Q: What does PBEsol give for ordered Ta₀.₅Nb₀.₅P(010) surface in Pc, No. 7 (14.1 Å film)?
A: The surface energy σ is 2.62 J m⁻².

Task: estimate the PET-OMat-S (machine-learned potential) result for W₂IrPt in P4/mmm, No. 123.
Answer: formation enthalpy -0.25 eV/atom

Q: What does GW (G0W0 from HSE06) give for a neutral O interstitial in MgH4O2Br2 in C2/m (27-atom cell)?
A: The calculated widest gap in the density of states around EF is 6.685 eV and the calculated gap between the highest occupied and lowest unoccupied levels is 6.685 eV.

Task: estimate the HSE06 result for a (100) thin film of MgNi₂Si₂ (about 11 Å thick (on the ordered crystal's own axes), with In for the outermost Mg).
Answer: E_vac − EF 4.82 eV

Q: What does HSE06+D3(BJ) give for Hf2Zr2VS10 in C2/m?
A: The N(E) within ~0.4 eV of EF is 0.017 states/eV per atom and the highest spin moment of any atom is 1.115 μB.

Task: estimate the PBEsol result for a neutral Si vacancy (site 8 of 11) in Ge4Si11C in Pm (32-atom cell, from the pure elements).
Answer: defect formation enthalpy ΔHf 2.70 eV

Q: What does PBEsol give for a substitutional Mn impurity at the Ge site (Mn_Ge) in scheelite-type HfGeO₄ (1 in 4)?
A: The cell spin magnetic moment is 3 μB and the highest spin moment of any atom is 2.402 μB.

Q: What does PET-OMat-S (machine-learned potential) give for LaNi2Zn5 in Immm?
A: The Hill-averaged shear modulus GH is 25.53 GPa, the Young's modulus (Voigt–Reuss–Hill average) is 69.20 GPa, the ν_VRH is 0.355, the polycrystalline longitudinal elastic wave velocity vl is 3.969 km s⁻¹, the S-wave velocity of the polycrystalline material is 1.881 km s⁻¹ and the θD from the mean sound velocity is 246.1 K.

Q: What does PBEsol give for a substitutional Cd impurity at the Au site (Cd_Au) in RbKAuAs in Ama2, No. 40 (1 in 8) (remark: doubtful)?
A: The ΔE_sub is 0.98 eV.

Q: What does PBEsol give for Ba₂Fe₂OSe₂F₂(100) surface in I4/mmm, No. 139 (6.2 Å film)?
A: The N(E) within ~0.2 eV of EF is 0.547 states/eV per atom and the highest spin moment of any atom is 3.090 μB.

Task: estimate the HSE12+SOC result for CsPdBr₃ in C2/m, No. 12.
Answer: conduction-band effective mass 3.22 m_0

Task: estimate the HSE06 result for L10 AuCu(101) surface in P4/mmm, No. 123 (19.9 Å film).
Answer: N(E) within ~0.2 eV of EF 0.252 states/eV per atom

Q: What does r2SCAN+SOC give for MoPt₅ in P6̄2m, No. 189 (remark: doubtful: it includes the strain energy of another functional's geometry)?
A: The formation enthalpy is -0.16 eV/atom.

Q: What does HSE06 give for Ba₂MgBi₂(110) surface in Cmc2₁, No. 36 (4.8 Å film)?
A: The surface energy σ is 0.49 J m⁻².

Task: estimate the LDA result for the neutral Au vacancy (V_Au) (site 3 of 3) in Ba₂Au₄Ga₃Sn in P4̄m2, No. 115 (30-atom cell).
Answer: N(E) within ~0.4 eV of EF 0.513 states/eV per atom

Task: estimate the r2SCAN+SOC result for ThCl₄(110) surface in I4₁/a, No. 88 (9.1 Å film).
Answer: surface energy σ 0.22 J m⁻²

Task: estimate the r2SCAN+D3(BJ)-ATM result for TiNbWAl(110) surface in P4mm, No. 99 (11.5 Å film).
Answer: N(E) within ~0.2 eV of EF 0.683 states/eV per atom

Task: estimate the HSE06 result for HfSb₂ in I4/mcm, No. 140 (remark: doubtful: it includes the strain energy of another functional's geometry).
Answer: formation enthalpy -0.51 eV/atom

Q: What does HSE06 give for Li₂PbO₃(010) surface in C2/c, No. 15 (9.3 Å film)?
A: The mean NN distance is 1.970 angstrom, the film thickness t from the outermost nuclear positions is 7.771 angstrom and the smallest interatomic separation is 1.855 angstrom.

Task: estimate the HSE06 result for the neutral Li vacancy (V_Li) in Na₂LiIrCl₆ in R3, No. 146 (40-atom cell).
Answer: calculated widest gap in the density of states around EF 3.307 eV, calculated gap between the highest occupied and lowest unoccupied levels 0.000 eV, cell spin magnetic moment 1 μB and highest spin moment of any atom 0.207 μB

Task: estimate the HSE06 result for Ni3Pt5Pd6Al2 in C2 (remark: doubtful).
Answer: N(E) within ~0.4 eV of EF 0.355 states/eV per atom

Task: estimate the r2SCAN result for a substitutional Ca impurity at the Mg site (Ca_Mg) in geikielite (MgTiO₃) (1 in 14).
Answer: ΔE_sub -0.33 eV

Task: estimate the PBEsol result for LiTaCoGa in F4̄3m, No. 216.
Answer: calculated bandgap 1.08 eV

Q: What does HSE06 give for the neutral Cu vacancy (V_Cu) (10-fold site) in LaNiCu₂ in R3m, No. 160 (32-atom cell)?
A: The N(E) within ~0.4 eV of EF is 0.441 states/eV per atom.

Task: estimate the r2SCAN result for Pb substituting for Sn in Ag2HgSnSTe3 in Cm (1 in 4).
Answer: ΔE_sub 0.49 eV

In the lab, Sn3N4 (Fd-3m) shows a band gap of 1.55 eV (γ, spinel).
Q: What does AM05 give for spinel Sn₃N₄ in Fd3̄m, No. 227?
A: The calculated bandgap is 0.53 eV.

Task: estimate the HSE06 result for LaRhPF(100) surface in P4/nmm, No. 129 (7.8 Å film).
Answer: N(E) within ~0.2 eV of EF 0.287 states/eV per atom

Q: What does PET-OMAD-S (machine-learned potential) give for VAu₃ in P4/nmm, No. 129?
A: The formation enthalpy is -0.01 eV/atom.

Q: What does r2SCAN give for a substitutional In impurity at the Si site (In_Si) in Ti₅Si₃ in P6₃/mcm, No. 193 (1 in 12)?
A: The N(E) within ~0.4 eV of EF is 0.652 states/eV per atom.

Task: estimate the vdW-DF2 result for SrCaIr₂In₈ in Pmm2, No. 25.
Answer: cell volume per atom 27.0 A^3/atom

Q: What does MS-B86bl give for a substitutional Zn impurity at the vanadium site (Zn_V) in TaVO₅ in Pnma, No. 62 (1 in 4) (remark: doubtful: the moment doesn't fit the electron count, so bands are partly filled on this k-mesh)?
A: The cell spin magnetic moment is 2.502 μB and the highest spin moment of any atom is 0.919 μB.

Task: estimate the MS1 result for the neutral Cl vacancy (V_Cl) (next to 3 Cd) in a sheet of MgCd₂Cl₆ (27-atom cell, from the pure elements) (remark: doubtful: it includes the strain energy of another functional's geometry).
Answer: defect formation enthalpy ΔHf 3.27 eV